DFT results

Q: What does r²SCAN+rVV10 with HSE06 band edges give for the SrO (001)/Co (0001) interface?
A: The electron barrier is 2.29 eV.